We ran DFT-PBEsol on strontium stannate (C2/m, No. 12) (with the lattice vectors of CaSnO3) (remark: without LO-TO splitting) and found that its ω_max(Γ) is 724 cm-1.